DFT results

* disilicon dinitride oxide (Si<sub>2</sub>N<sub>2</sub>O) (space group Cmc2<sub>1</sub>), C–C defect pair (C<sub>N</sub>–C<sub>N</sub>), charge +1, spin 1/2, about C1 symmetry, nucleus: C with 3 Si at 1.84 to 1.86 Å, part of the defect, 2.68 Å from the atom with the most spin: r²SCAN on HSE06 geometries (remark: this charge is never the stable one) net spin on the atom (in its Voronoi cell) 0.228 electrons